| Formula | Space group | Functional | DOS at the Fermi level [per eV per atom] |
|---|---|---|---|
| Ba₂MgPt₄Ge₃ | P4̄m2 | r2SCAN | 0.59 |
| Mg₂PdCuGe₂ | Ibam | r2SCAN | 0.37 |